r2SCAN on r2SCAN+rVV10 geometries gives a surface Al atom (bonded to 3 O, and to O of the adsorbate; 1.5 Å below the adsorbate-free surface's top heavy atom) beside intact adsorbed Ti(OiPr)4 on amorphous Al2O3 with 7.2 OH per nm² (coverage 0.45 per nm²) (remark: one small patch, and a learned potential made the glass; the surface is metastable, as it has a lower form; a bond of the surface opens) a Bader charge on Al in the ground state of 2.48 e and a Q_Bader of Al (final state, incl. core-hole charge) of 2.92 e.

DFT (r2SCAN) gives Sc on Ga's site next to a vacancy of Ga in wurtzite GaN (P63mc) (in its lowest form at each charge) (remark: the spin is unsure; not checked against measurements) an ε(0/−) − E_v of 0.87 eV, a pressure coefficient of the energy separation from the VBM up to the (0/-1) level of -4 meV/GPa and a linear pressure coefficient of E_CBM − ε(0/-1) of 39 meV/GPa.